Simulation summary

HSE06 predicts that Fe2Sn (space group P-3m1) has a formation energy of 0.14 eV per atom.

PET-MAD-S 1.6 (machine-learned potential) gives orthorhombic C1 N3 Zr4 (space group Cmmm) a formation energy of -1.80 eV per atom.

RPA@r2SCAN gives MgRu4Ga3 (space group R-3m) a formation energy of -0.24 eV per atom.

PET-OMat-S (machine-learned potential) gives CrPtNi6 (space group P4/mmm) a formation energy of -0.03 eV per atom.

r2SCAN gives orthorhombic La1 Pd1 (space group Pnma) a formation energy of -0.86 eV per atom. Measurements on La1 Pd1 (Cmcm) find a formation enthalpy of -150 kJ/mol, or -0.79 eV/atom (298 K, high temperature calorimetry).

GAM gives SrAu3Ga (space group P4/nmm) (remark: doubtful: it includes the strain energy of another functional's geometry) a formation energy of -0.33 eV per atom.

RPA@PBEsol predicts that rhombohedral Mo1 Ru1 (space group R-3m) (remark: doubtful: it includes the strain energy of another functional's geometry) has a formation energy of 0.16 eV per atom.

r2SCAN gives orthorhombic Nb6 O16 Pb1 (space group Amm2) a formation energy of -2.76 eV per atom.

r2SCAN+SOC predicts that monoclinic Nb2 Se6 W1 (space group C2/m) (remark: doubtful: it includes the strain energy of another functional's geometry) has a formation energy of -0.78 eV per atom.

LDA predicts that Fe4InGaN2 (space group P-6m2) (remark: doubtful) has a formation energy of -0.30 eV per atom.

HSE06 gives Mo3Se4 (space group R-3m) (remark: not the ground state; doubtful: it includes the strain energy of another functional's geometry) a formation energy of -0.14 eV per atom.

LDA gives rhombohedral Ca1 H6 Ti1 (space group R-3) a formation energy of -0.07 eV per atom.

PBEsol gives tetragonal Al1 Ga1 In2 Se4 (space group I-4) a formation energy of -0.48 eV per atom.

WC gives orthorhombic Mo1 N3 Y1 (space group Ama2) a formation energy of -1.26 eV per atom.

MACE-MPA-0 (machine-learned potential) predicts that tetragonal Dy2 O2 Sb1 (space group I4/mmm) has a formation energy of -2.84 eV per atom.

MS-PBEl gives rhombohedral As1 Ba4 O6 (space group R-3c) (remark: doubtful: it includes the strain energy of another functional's geometry) a formation energy of -2.18 eV per atom.

HSE06 gives tetragonal Mo13 Nb2 Ta1 (space group P4/mmm) a formation energy of -0.09 eV per atom.

BEEF-vdW gives cubic Co1 Mg1 Mn2 (space group F-43m) (remark: doubtful) a formation energy of 0.13 eV per atom.

SOGGA gives tetragonal As4 Ir3 La2 Mn1 (space group P-4m2) (remark: doubtful: it includes the strain energy of another functional's geometry) a formation energy of -0.77 eV per atom.

r2SCAN predicts that triclinic Cd1 Li2 Si1 Te4 (space group P1) (remark: doubtful: it includes the strain energy of another functional's geometry) has a formation energy of -0.57 eV per atom.

HSE06 predicts that monoclinic In1 La4 Sb1 Se2 (space group P2/m) has a formation energy of -1.58 eV per atom.

r2SCAN predicts that tetragonal Al1 Cr2 (space group I4/mcm) has a formation energy of 0.47 eV per atom. Experiment gives Al1 Cr2 (C11, I4/mmm) a formation enthalpy of -32.7 kJ/mol.

PBEsol predicts that rhombohedral C4 Ge3 Si3 (space group R3m) has a formation energy of 0.56 eV per atom.

TM predicts that orthorhombic Cu10 Ni5 Pt1 (space group Cmmm) (remark: doubtful: it includes the strain energy of another functional's geometry) has a formation energy of 0.01 eV per atom.